Calculated properties

Compound & Symmetry & Case & Functional & Computed minimum vertical band gap [eV] \\
\hline
rhombohedral KRbCd2O3 & No. 166 & at 3 GPa & HSE06 & 0.212 \\